First-principles data

[CCSD(T)//ωB97X-D3(BJ)] the gas-phase dissociative ionization e⁻ + AlH2Et → AlHEt⁺ + H + 2 e⁻ (remark: not checked against measurements): 0 K thermochemical limit for the reaction = 10.12 eV
[ωB97M-V//ωB97X-D3(BJ)] Zn(NH2)⁻ + NH2 channel of dissociative attachment to Zn(NH2)2 in the gas phase (remark: not checked against measurements): 0 K thermochemical limit for the reaction = 2.44 eV
[r2SCAN-D4//ωB97X-D3(BJ)] gas-phase electron-impact dissociative ionization Cu(OAc) + e⁻ → OAc⁺ (rearranged) + Cu + 2e⁻ (remark: not checked against measurements): 0 K thermochemical limit for the reaction = 11.16 eV
[ωB97M-V//ωB97X-D3(BJ)] the gas-phase dissociative ionization e⁻ + MoO2Cl(OtBu) → MoO2Cl⁺ + OtBu + 2 e⁻ (remark: not checked against measurements): 0 K thermochemical limit for the reaction = 13.70 eV
[B2GP-PLYP-D3(BJ)//ωB97X-D3(BJ)] gas-phase ion-pair formation e⁻ + TeH(tBu) → Te(tBu)⁺ + H⁻ + e⁻ (remark: not checked against measurements): 0 K thermochemical limit for the reaction = 10.03 eV
[CCSD(T)//ωB97X-D3(BJ)] gas-phase ion-pair formation e⁻ + BCl3(SMe2) → BCl2(SMe2)⁺ + Cl⁻ + e⁻ (remark: not checked against measurements): 0 K thermochemical limit for the reaction = 6.78 eV
[r2SCAN-D4//ωB97X-D3(BJ)] gas-phase dissociative ionization e⁻ + Ru(allyl)I(CO)2 → Ru(allyl)(CO)2⁺ + I + 2 e⁻ (remark: not checked against measurements): 0 K thermochemical limit for the reaction = 9.58 eV
[CCSD(T)//ωB97X-D3(BJ)] the gas-phase dissociative electron attachment e⁻ + InH2(NEt2) → InH2 + NEt2⁻ (remark: not checked against measurements): 0 K thermochemical limit for the reaction = 2.06 eV
[B2GP-PLYP-D3(BJ)//ωB97X-D3(BJ)] reaction SnClI(g) + e⁻ → SnI⁺(g) + Cl(g) + 2e⁻ (remark: not checked against measurements): 0 K thermochemical limit for the reaction = 10.74 eV
[PBE0-D3(BJ)//ωB97X-D3(BJ)] the gas-phase dissociative ionization e⁻ + MoF5(SH) → MoF5 + SH⁺ + 2 e⁻ (remark: not checked against measurements): 0 K thermochemical limit for the reaction = 11.62 eV
[B2GP-PLYP-D3(BJ)//ωB97X-D3(BJ)] gas-phase ion-pair formation e⁻ + ZnMe(hfac) → ZnMe⁺ + hfac⁻ + e⁻, hfac: hexafluoroacetylacetonato (remark: not checked against measurements): 0 K thermochemical limit for the reaction = 7.70 eV
[B2GP-PLYP-D3(BJ)//ωB97X-D3(BJ)] reaction ZrCl3(OAc)(g) + e⁻ → ZrCl2(OAc)⁺(g) + Cl(g) + 2e⁻ (remark: not checked against measurements): 0 K thermochemical limit for the reaction = 11.47 eV